nickel disilicide (NiSi₂) in Fm3̄m, free-standing 1.79 nm thick (100) film, 13 atomic layers, both faces Si-terminated, 300 K, current along [001]
functional: RPBE on rescaled r2SCAN geometries
remark: not checked against measurements
ballistic conductance per width: 15.9 G₀/nm
ballistic conductance per cross-sectional area: 0.673 ×10¹⁵ S/m²
ratio to the bulk's ballistic conductance per area: 1.18
ratio to the bulk's conductivity (at the same constant relaxation time): 1.11

nickel monosilicide (NiSi) in Pnma, free-standing 0.84 nm thick (001) film, 12 atomic layers, both faces Si-terminated and cut 0.59 Å above the next Ni layer, with 5.9 N atoms/nm² adsorbed in an ordered layer on the top face, 300 K, current along [100]
functional: RPBE on rescaled r2SCAN geometries
remark: not checked against measurements
ballistic conductance per width: 4.51 G₀/nm
ballistic conductance per cross-sectional area: 0.411 ×10¹⁵ S/m²
ratio to the bulk's ballistic conductance per area: 0.645
ratio to the bulk's conductivity (at the same constant relaxation time): 0.280

ZrN in Fm-3m, free-standing 0.65 nm thick (110) film, 4 atomic layers, 300 K, current along [001]
functional: PBEsol on rescaled r2SCAN geometries
remark: not checked against measurements; functionals differ widely on its moments
ballistic conductance per width (Fermi level shifted by -0.2 eV): 5.51 G₀/nm
ballistic conductance per width (Fermi level shifted by -0.1 eV): 4.96 G₀/nm
ballistic conductance per width (Fermi level shifted by +0.1 eV): 4.64 G₀/nm
ballistic conductance per width (Fermi level shifted by +0.2 eV): 5.86 G₀/nm

RuAl in Pm-3m, free-standing 0.78 nm thick (111) film, 9 atomic layers, both faces Al-terminated, with 6.5 F atoms/nm² adsorbed in an ordered layer on the top face, 300 K, current along [10-1]
functional: PBEsol on rescaled r2SCAN geometries
remark: not checked against measurements
ballistic conductance per width (Fermi level shifted by -0.2 eV): 7.07 G₀/nm
ballistic conductance per width (Fermi level shifted by -0.1 eV): 6.01 G₀/nm
ballistic conductance per width (Fermi level shifted by +0.1 eV): 5.75 G₀/nm
ballistic conductance per width (Fermi level shifted by +0.2 eV): 5.80 G₀/nm

MoP in P-6m2, free-standing 0.84 nm thick (10-10) film, 6 atomic layers, unlike faces with the top one P-terminated, with 9.7 Cl atoms/nm² adsorbed in an ordered layer on the top face, 300 K, current along [1-210]
functional: RPBE on rescaled r2SCAN geometries
remark: not checked against measurements; the adsorbed atoms are so close that they probably repel and overlap
ballistic conductance per width: 7.36 G₀/nm
ballistic conductance per cross-sectional area: 0.674 ×10¹⁵ S/m²
ratio to the bulk's ballistic conductance per area: 1.12
ratio to the bulk's conductivity (at the same constant relaxation time): 0.696
ratio to the clean film's ballistic conductance (along the same crystal direction): 0.958

nickel monoaluminide (NiAl) in Pm3̄m, free-standing 1.29 nm thick (100) film, 9 atomic layers, both faces Al-terminated, with 6.1 Cl atoms/nm² adsorbed in an ordered layer on the top face, 300 K, current along [011]
functional: r²SCAN
remark: not checked against measurements
ballistic conductance per width (Fermi level shifted by -0.2 eV): 15.5 G₀/nm
ballistic conductance per width (Fermi level shifted by -0.1 eV): 14.6 G₀/nm
ballistic conductance per width (Fermi level shifted by +0.1 eV): 15.8 G₀/nm
ballistic conductance per width (Fermi level shifted by +0.2 eV): 15.2 G₀/nm

cobalt aluminide (CoAl) in Pm3̄m, free-standing 1.2 nm thick (110) film, 6 atomic layers, with 8.9 Cl atoms/nm² adsorbed in an ordered layer on the top face, 300 K, current along [1-10]
functional: RPBE on rescaled PBEsol geometries
remark: not checked against measurements; the adsorbed atoms are so close that they probably repel and overlap
ballistic conductance per width: 4.92 G₀/nm
ballistic conductance per cross-sectional area: 0.313 ×10¹⁵ S/m²
ratio to the bulk's ballistic conductance per area: 0.747
ratio to the bulk's conductivity (at the same constant relaxation time): 0.418
ratio to the clean film's ballistic conductance (along the same crystal direction): 0.761

Al in Fm-3m, free-standing 1.15 nm thick (111) film, 5 atomic layers, 300 K, current along [1-21]
functional: RPBE on rescaled r2SCAN geometries
remark: not checked against measurements
ballistic conductance per width: 20.8 G₀/nm
ballistic conductance per cross-sectional area: 1.38 ×10¹⁵ S/m²
ratio to the bulk's ballistic conductance per area: 0.929
ratio to the bulk's conductivity (at the same constant relaxation time): 0.777